Simulation summary

crystal	system	functional	remark	isotropic ¹⁷⁷Hf hyperfine coupling a [MHz]	axial ¹⁷⁷Hf hyperfine coupling b (A∥ = a + 2b) [MHz]
monoclinic HfO₂	C-Si pair (C_{O}–Si_{Hf}), charge +3, spin 1/2, on the O site with 3 Hf at a mean 2.08 Å, about C1 symmetry, nucleus: Hf with 7 O at 2.02 to 2.32 Å, 3.35 Å from the atom with the most spin	DD-PBE0 on HSE06 geometries	the isotropic part lacks core polarization	10.2	0.84